- Al₂GaN₄Sc (P4mm), [100] axis strained uniaxially by -3%: PBE (remark: without LO-TO splitting) highest optical phonon frequency at Γ 719 cm-1